Crystal & Case & Theory & Remark & Result \\
\hline
gaseous MoS3 & name: molybdenum trisulfide & r2SCAN-D4//ωB97X-D3(BJ) & not checked against measurements & vertical ionization energy 8.76 eV; vertical electron affinity 3.12 eV; adiabatic electron affinity 3.50 eV; anion vertical detachment energy 3.98 eV \\
gaseous [CuBr]2 & name: copper monobromide dimer & B2GP-PLYP-D3(BJ)//ωB97X-D3(BJ) & - & vertical ionization energy 8.99 eV \\
gaseous GeMe3(dmae) & name: (2-dimethylaminoethoxy)trimethylgermane & PBE0-D3(BJ)//ωB97X-D3(BJ) & not checked against measurements & vertical ionization energy 7.99 eV; adiabatic ionization energy 7.00 eV \\
gaseous B(SiMe3)Cl2 & name: dichloro(trimethylsilyl)borane & PBE0-D3(BJ)//ωB97X-D3(BJ) & not checked against measurements & vertical ionization energy 9.44 eV; adiabatic ionization energy 8.60 eV; vertical electron affinity 0.29 eV; adiabatic electron affinity 0.68 eV; anion vertical detachment energy 1.22 eV \\
gaseous CrF5 & name: chromium pentafluoride & PBE0-D3(BJ)//ωB97X-D3(BJ) & not checked against measurements & vertical ionization energy 12.98 eV; vertical electron affinity 5.01 eV; adiabatic electron affinity 5.48 eV; anion vertical detachment energy 5.94 eV \\
gaseous ZnEt2(thf) & name: diethyl(tetrahydrofuran)zinc & PBE0-D3(BJ)//ωB97X-D3(BJ) & not checked against measurements & vertical ionization energy 7.76 eV; adiabatic ionization energy 6.97 eV \\
gaseous AlF(NH2)2 & name: diamidofluoroaluminium & CCSD(T)//ωB97X-D3(BJ) & - & vertical ionization energy 9.94 eV \\
gaseous FeBr(CO)2 & name: bromodicarbonyliron & B2GP-PLYP-D3(BJ)//ωB97X-D3(BJ) & not checked against measurements; a ground state's spin is unsure; spin-contaminated & vertical ionization energy 8.19 eV; adiabatic ionization energy 7.76 eV; vertical electron affinity 1.51 eV; adiabatic electron affinity 1.96 eV \\
gaseous BMe(OMe)2 & name: dimethoxy(methyl)borane & r2SCAN-D4//ωB97X-D3(BJ) & not checked against measurements & vertical ionization energy 9.90 eV; adiabatic ionization energy 9.60 eV \\
gaseous GeCl(NH2)2 & name: diamidochlorogermanium & r2SCAN-D4//ωB97X-D3(BJ) & not checked against measurements & vertical ionization energy 8.29 eV; adiabatic ionization energy 6.96 eV; vertical electron affinity 1.34 eV; adiabatic electron affinity 2.30 eV; anion vertical detachment energy 3.27 eV \\
gaseous TeO(OH) & name: hydroxooxotellurium & PBE0-D3(BJ)//ωB97X-D3(BJ) & not checked against measurements & vertical ionization energy 8.91 eV; adiabatic ionization energy 8.82 eV; vertical electron affinity 1.32 eV; adiabatic electron affinity 1.58 eV; anion vertical detachment energy 1.71 eV \\
gaseous YOCl & name: chlorooxoyttrium & r2SCAN-D4//ωB97X-D3(BJ) & not checked against measurements & vertical ionization energy 9.07 eV; adiabatic ionization energy 8.75 eV; vertical electron affinity 1.27 eV; adiabatic electron affinity 1.37 eV; anion vertical detachment energy 1.41 eV \\
gaseous SiCl3(NMe2) & name: trichloro(dimethylamino)silane & PBE0-D3(BJ)//ωB97X-D3(BJ) & not checked against measurements & vertical ionization energy 9.01 eV; adiabatic ionization energy 8.41 eV; adiabatic electron affinity 0.30 eV; anion vertical detachment energy 2.42 eV \\
gaseous CH2=NH & name: methanimine & B2GP-PLYP-D3(BJ)//ωB97X-D3(BJ) & - & vertical ionization energy 10.68 eV; adiabatic ionization energy 9.82 eV \\
gaseous FeCp(CO) & name: carbonyl(cyclopentadienyl)iron & ωB97M-V//ωB97X-D3(BJ) & not checked against measurements & vertical ionization energy 7.39 eV \\
gaseous VBr3 & name: vanadium tribromide & r2SCAN-D4//ωB97X-D3(BJ) & not checked against measurements & vertical ionization energy 8.63 eV; adiabatic ionization energy 8.51 eV; vertical electron affinity 2.42 eV; adiabatic electron affinity 2.84 eV; anion vertical detachment energy 3.24 eV \\
gaseous GeCl2(OMe) & name: dichloro(methoxo)germanium & PBE0-D3(BJ)//ωB97X-D3(BJ) & not checked against measurements & vertical ionization energy 9.14 eV; adiabatic ionization energy 8.06 eV; vertical electron affinity 2.36 eV; adiabatic electron affinity 3.41 eV; anion vertical detachment energy 4.18 eV \\
gaseous thiophene & - & B2GP-PLYP-D3(BJ)//ωB97X-D3(BJ) & - & vertical ionization energy 9.02 eV; adiabatic ionization energy 8.76 eV \\
gaseous MoF2(OH) & name: difluoro(hydroxo)molybdenum & B2GP-PLYP-D3(BJ)//ωB97X-D3(BJ) & not checked against measurements & vertical ionization energy 9.23 eV; adiabatic ionization energy 8.62 eV \\
gaseous GeHEt2 & name: diethylhydridogermanium & ωB97M-V//ωB97X-D3(BJ) & not checked against measurements & vertical ionization energy 7.41 eV; adiabatic ionization energy 6.51 eV; vertical electron affinity 0.66 eV; adiabatic electron affinity 1.35 eV; anion vertical detachment energy 1.82 eV \\
gaseous TiOI2 & name: diiodooxotitanium & PBE0-D3(BJ)//ωB97X-D3(BJ) & not checked against measurements & vertical ionization energy 9.58 eV; adiabatic ionization energy (the cation is rearranged) 9.23 eV; adiabatic electron affinity 2.84 eV \\
gaseous Si(OH)2(OMe) & name: dihydroxo(methoxo)silicon & CCSD(T)//ωB97X-D3(BJ) & not checked against measurements & vertical ionization energy 7.98 eV; adiabatic ionization energy 6.45 eV; vertical electron affinity 0.66 eV; adiabatic electron affinity 1.39 eV; anion vertical detachment energy 2.24 eV \\
gaseous SbCl5 & name: antimony pentachloride & B2GP-PLYP-D3(BJ)//ωB97X-D3(BJ) & not checked against measurements & vertical ionization energy 11.36 eV; adiabatic ionization energy 10.38 eV; vertical electron affinity 2.46 eV; adiabatic electron affinity 3.59 eV; anion vertical detachment energy 4.32 eV \\
gaseous Rh(acac)(cod) & name: (acetylacetonato)(1,5-cyclooctadiene)rhodium & ωB97M-V//ωB97X-D3(BJ) & not checked against measurements & vertical ionization energy 7.08 eV; adiabatic ionization energy 6.83 eV \\